Computed values

When HfCl4 adsorbed on a full inhibitor layer of butyl(dimethylamino)dimethylsilane (bound by SiMe2(nBu)(NMe2) + H* → SiC6H15* + C2H7N; 2.1 per nm²), less one molecule per cell, on amorphous SiO$_2$ film surface with an areal OH density of 4.1/nm² (cell footprint 1.45 nm²) is calculated with transition-state theory on optB88-vdW//r2SCAN+rVV10 (remark: not checked against measurements; one patch of a glass that a learned potential made; the slab has a lower form; with estimated vibrations), the Arrhenius activation energy E$_a$,des for desorption of the intact molecule, T = 250 °C is 1.04 eV, the log10 of the rate coefficient for molecular desorption in s⁻¹ at 150 °C is 5.3, the log10 of the rate coefficient for molecular desorption in s⁻¹ at 250 °C is 7.7 and the log10 of the rate coefficient for molecular desorption in s⁻¹ at 350 °C is 9.3.
We ran LAK on r2SCAN geometries on an O atom (bonded to 3 In and 1 Zn; 3.16 Å from the defect) at an O vacancy holding two H (charge 0; as two H on metals; the missing O was bonded to 3 In and 1 Ga; nearest metals Ga at 1.9 Å, In at 2.3 Å, In at 2.4 Å, In at 2.8 Å and In at 3.6 Å) in reduced-density amorphous InGaZnO$_4$ (ρ = 5.53 g cm⁻³) (remark: such values missed their lab check; a learned potential made the glass; includes a lasting rearrangement of the glass) and found that its ¹⁷O C_Q is -1.66 MHz.